Computed values

amorphous SiO2 surface with an OH density of 4.1 nm⁻², reaction O-H* + MoO2Cl2 → O-MoO2Cl* + HCl at a full inhibitor layer of (diethylamino)trimethylsilane (bound by SiMe3(NEt2) + H* → SiC3H9* + C4H11N; 2.8 per nm²), less one molecule per cell,, lateral cell area 1.45 nm², under 10 Pa of gas by transition-state theory on HSE06-D3(BJ)//r2SCAN+rVV10 (remark: not checked against measurements; one patch of a glass that a learned potential made; the slab has a lower form; with estimated vibrations) → lg(r_net / s⁻¹) per site, competing pathways excluded, T = 250 °C -1.9, lg(r_net / s⁻¹) per site, competing pathways excluded, T = 400 °C -1.5, lg(r_net / s⁻¹) per site, competing pathways excluded, T = 550 °C -1.3